{"formula": "rhombohedral S₂Sn", "sg": "R3̄m", "lab value": "S2Sn (P-3m1): band gap 2.28 eV (single crystal, p-type, halogen-free vapor transport, 5% excess sulfur)", "xc": "r2SCAN+rVV10", "calculated band gap [eV]": 1.69}